optB88-vdW//rev-vdW-DF2 run on H-elimination step cyclo[CH₂CH₂CH₂CH₂CH₂]* → cyclo[CH₂CH₂CH₂CH₂CH]* + H* on an Ir(100) slab (remark: the same calculation in rev-vdW-DF2 missed its lab check) finished: activation barrier from the adsorbed reactant = 0.47 eV, energy of the transition state relative to the gas-phase reactant = -0.28 eV
DD-r2SCAN run on hexagonal BN, C incorporated on the N sublattice, total magnetization (μB): 0 for q = +1, 1 for q = 0 (remark: such values missed their lab check) finished: vertical emission energy if radiative (electron capture at charge +1) = 6.05 eV, vertical photoionization energy (electron release from charge 0) = 6.59 eV, vertical emission energy if radiative (hole capture at charge 0) = 0.15 eV, vertical photoionization energy (hole release from charge +1) = 0.68 eV
r2SCAN+rVV10//rev-vdW-DF2 run on H on NbSi₂(101̄2), Si-terminated and precovered with 11.7 H adatoms/nm², surface cell area 1.53 nm² (remark: the same calculation in rev-vdW-DF2 missed its lab check on clean surfaces) finished: formation energy (against H2(g)) = 0.04 eV, change in adsorption energy from the clean surface (positive if weaker) = 0.58 eV
r²SCAN run on AlAs (F-43m) at a substitutional Sn doping level of 6.8×10²⁰ cm⁻³ (Al-site dopant fraction x = 3.12%), regularly spaced neutral dopants, constrained to the pristine r2SCAN cell, no SO coupling (remark: not checked against measurements; its carriers are neither clearly free nor bound) finished: band velocity relative to the undoped band's (corrected for the array's band folding, conduction band, at the level that one electron per dopant would reach) = 0.81, spectral weight kept by the unfolded band (conduction band, at the level that one electron per dopant would reach) = 67 %, share of the band on Sn (conduction band, at the level that one electron per dopant would reach) = 18 %, share of the band on the replaced atom before doping (conduction band, at the level that one electron per dopant would reach) = 1.8 %
r²SCAN run on hexagonal GaN, Al incorporated on the Ga sublattice paired with Si incorporated on the Ga sublattice, charge +1, Cs symmetry, local vibrational mode: the 3rd highest of 9 found about its light atoms, mainly a stretch of N-Si (remark: further local modes may be missing; may lie within the host's longitudinal optical band) finished: harmonic wavenumber = 774 cm-1, harmonic wavenumber (³⁰Si in place of ²⁸Si at the defect's Si) = 768 cm-1, harmonic wavenumber (¹⁵N in place of ¹⁴N at an N 1.78 Å from the defect's Si) = 764 cm-1
G0W0@ωB97X-D3(BJ)//ωB97X-D3(BJ) run on gaseous NH2, name: amino radical (remark: not checked against measurements) finished: binding energy of occupied level 1 (counted from the highest, with levels of like energy grouped) = 12.1 eV, binding energy of occupied level 2 (counted from the highest, with levels of like energy grouped) = 12.6 eV, binding energy of occupied level 3 (counted from the highest, with levels of like energy grouped) = 13.0 eV, binding energy of occupied level 4 (counted from the highest, with levels of like energy grouped) = 16.7 eV, binding energy of occupied level 5 (counted from the highest, with levels of like energy grouped) = 17.2 eV, binding energy of occupied level 6 (counted from the highest, with levels of like energy grouped) = 26.5 eV
PBEsol + non-self-consistent spin-orbit coupling on rescaled r2SCAN geometries run on Pd₂Al₃ intermetallic [P3̄m1], unsupported 3-nm-thick nanosheet with (101̄0) faces, made, 25 atomic layers, Al-terminated on both sides, T = 300 K, transport along [12̄10] (remark: not checked against measurements) finished: ballistic conductance per width = 18.5 G₀/nm, ballistic conductance per cross-sectional area = 0.479 ×10¹⁵ S/m², ratio to the bulk's ballistic conductance per area = 0.862, ratio to the bulk's conductivity (at the same constant relaxation time) = 0.726
PBEsol on HSE06 geometries run on 4H-SiC, B incorporated on the Si sublattice paired with Mg incorporated on the Si sublattice, 4H, charge state -1, S = 1, kk configuration on the Si sublattice, approx. C1 symmetry (remark: such values missed their lab check; the ground state is unsure; not corrected for spin contamination; D's sign means little) finished: zero-field splitting D (spin-spin part only) = 1575 MHz, size of the zero-field splitting E (spin-spin part only) = 446 MHz
r2SCAN+rVV10 run on Ba-alloyed rock-salt SrO containing 8 Ba in place of Sr per 16 formula units, single SQS, zero stress, space group P1 (remark: not checked against measurements) finished: share of O in the valence band edge = 0.86, share of Ba in the valence band edge = 0.13, share of Sr in the conduction band edge = 0.50, share of Ba in the conduction band edge = 0.47
r2SCAN+rVV10 run on vacant O site near the junction of SiO₂ with the (001) surface of Si, 0.0 Å into the Si from interface 1, total charge 0, reaction: Si-Si + NH3 → Si-NH2 + H-Si (remark: one path at one site in one model; the bonds that change differ from those named; may include a change elsewhere in the stack; not checked against measurements) finished: energy of the initial state relative to the neutral site alone and NH3 in the gas = -0.54 eV, energy of the final state relative to the neutral site alone and NH3 in the gas = 0.06 eV
r2SCAN-D4//ωB97X-D3(BJ) run on gaseous SeMe(tBu), name: (tert-butyl)(methyl)selenium (remark: not checked against measurements; the ion is at best metastable) finished: adiabatic electron affinity (the anion is in loosely held pieces) = -0.27 eV, anion vertical detachment energy (the anion is in loosely held pieces) = 1.80 eV
r2SCAN+rVV10 run on free-standing (011) slab of polar orthorhombic (Pca21) ZrO₂ with 8 cation layers, polar direction c, 38 Å² surface cell with 1 H⁺ attached to the negative face and 1 Cl⁻ to the positive face (remark: not checked against measurements; the bare film is only metastable) finished: energy change from the bare film (per pair of charges put on the faces, taking up HCl, negative if favorable) = -3.255 eV
r2SCAN+rVV10 run on Bi monomer at an A step (square microfacet) on Pd(111) (remark: this method missed its lab check on barriers; the slab's magnetism may be an artefact) finished: hopping barrier on the upper terrace = 0.107 eV, hopping barrier along the step's foot = 0.392 eV, barrier for descending the step by a hop, from its upper edge = 0.819 eV, Ehrlich-Schwoebel barrier by a hop (descent saddle less terrace saddle) = 0.869 eV, barrier for descending the step by exchange, from its upper edge = 0.247 eV, Ehrlich-Schwoebel barrier by exchange (descent saddle less terrace saddle) = 0.297 eV
HSE run on HfSiO₄ [I4₁/amd], P incorporated on the Si sublattice paired with an O vacancy defect, charge 0, spin 1/2, about Cs symmetry, nucleus: O with 1 Si at 1.63 Å and 2 Hf at 2.13 to 2.26 Å, 5.68 Å from the atom with the most spin (remark: this charge is never the stable one) finished: isotropic ¹⁷O hyperfine coupling a = -19.6 MHz, axial ¹⁷O hyperfine coupling b (A∥ = a + 2b) = -0.91 MHz, quadrupole coupling eQVzz/h of ¹⁷O = -3.03 MHz, field-gradient asymmetry η = 0.84, net spin on the atom (in its Voronoi cell) = 0.010 electrons, net s spin on the atom (in its PAW sphere) = 0.002 electrons
PBEsol on HSE06 geometries run on alpha-quartz SiO₂ [P3₂21], Ir interstitial, charge 0, spin 1/2, about C1 symmetry, nucleus: O with 2 Si at 1.61 to 1.63 Å, 2.71 Å from the atom with the most spin finished: isotropic ¹⁷O hyperfine coupling a = -47.9 MHz, axial ¹⁷O hyperfine coupling b (A∥ = a + 2b) = -6.56 MHz, quadrupole coupling eQVzz/h of ¹⁷O = -4.94 MHz, net spin on the atom (in its Voronoi cell) = 0.059 electrons
rev-vdW-DF2 run on bare anatase TiO₂(101) slab, ordered monolayer of the phosphonic acid C11H26NO3P (R-PO(OH)2 → RPO3H* + H*, R = 11-aminoundecyl, H* on a surface anion), 2.58 molecules/nm², 1 per cell (remark: not checked against measurements) finished: reaction energy per molecule (from the uncoated surface and the gas, negative if favourable) = -3.13 eV, reaction energy per area (from the uncoated surface and the gas, negative if favourable) = -8.1 eV/nm²
r²SCAN run on nitrogen dangling bond with three Ga neighbours plus an added H atom, near the interface of a HfO₂ on GaN(0001) stack, d = 1.3 Å into GaN, interface 2: N-polar GaN(0001̄)/HfO₂ (remark: one site in one model; a lower structure may be missing; not checked against measurements) finished: binding energy (positive if bound) relative to interstitial H 5.1 Å into the GaN (Fermi level at the VBM of GaN) = 1.54 eV, binding energy (positive if bound) relative to interstitial H 5.1 Å into the GaN (Fermi level at mid-gap of GaN) = 2.17 eV, binding energy (positive if bound) relative to interstitial H 5.1 Å into the GaN (Fermi level at the CBM of GaN) = 2.17 eV
GGA-PBEsol run on CoSi2, A step (close-packed, with a square microfacet) on the (111) surface, fluorite structure, unreconstructed, one layer high (remark: not checked against measurements; not resolved from the numerical error) finished: step-step repulsion coefficient A (in an energy per length of A/w² for terraces of width w) = 553 meV Å
ωB97X-D3(BJ) run on transition state of the gas-phase ligand exchange Rh(acac)(cod) + AlCl3 → Rh(cod)Cl + Al(acac)Cl2, singlet path, step 2 of 2; acac: acetylacetonate, cod: 1,5-cyclooctadiene finished: magnitude of the imaginary frequency = 54 cm-1, Rh-Cl distance (additional bond between the two reactants) = 2.96 Å, Rh-Cl Mayer bond order (additional bond between the two reactants) = 0.19, total Hirshfeld charge on the first reactant's atoms = 0.32 e
LAK on r2SCAN geometries run on InAs (F-43m) with 6.25% of the In atoms replaced by Pb (1.1×10²¹ cm⁻³), periodically repeated neutral impurity, at the pure host's r2SCAN+rVV10 lattice constants, SOC not included (remark: not checked against measurements; its carriers are neither clearly free nor bound; the conduction band edge is ill-defined) finished: shift on doping of the lowest level into which the conduction band edge splits (majority spin) = -0.392 eV, spectral weight of the lowest level into which the conduction band edge splits (majority spin) = 78 %, shift on doping of the second-lowest level into which the conduction band edge splits (majority spin) = 0.768 eV, spectral weight of the second-lowest level into which the conduction band edge splits (majority spin) = 20 %
PBEsol ΔSCF on r2SCAN+rVV10 geometries run on pristine (0001) facet of α-phase Al₂O₃, F atom (bonded to Ta, and to Al of the surface; one of 3 alike) of intact adsorbed TaF5, surface coverage 0.73 nm⁻² (remark: its lab check passed, but had no case like this) finished: core-level F 1s binding energy (from the vacuum level of the adsorbate-free surface, calibrated to one measured line) = 691.34 eV
HSE06 on r2SCAN geometries run on amorphous oxide with a metal composition of In:Ga:Zn = 3:2:1, In atom (bonded to 6 O at 2.11 to 2.25 Å), quenched structure 3, no defects (remark: such values missed their lab check, which had only other elements; a learned potential made the glass) finished: quadrupole coupling C_Q of ¹¹⁵In = 218 MHz
RPBE ΔSCF on r2SCAN+rVV10 geometries run on Al(111) (clean surface), Si atom (bonded to H and 3 Cl, and to Al of the surface) of intact adsorbed SiHCl3, surface coverage 0.91 nm⁻² (remark: not checked against measurements; partly dissociated, with a bond stretched by over 18%; at best metastable, as a reacted form is lower) finished: core-level Si 2p3/2 binding-energy shift (relative to Si bonded to H and 3 Cl in gaseous SiHCl3, after adding the adsorbate-free surface's work function) = -4.46 eV
r²SCAN run on cubic Y2O3 [Ia-3], Al on Y's site next to Zr on Y's site, charge +2, C1 symmetry finished: mean distance from Al to 4 O neighbours (for the defect's Al) = 1.852 Å, net spin moment = 1 μB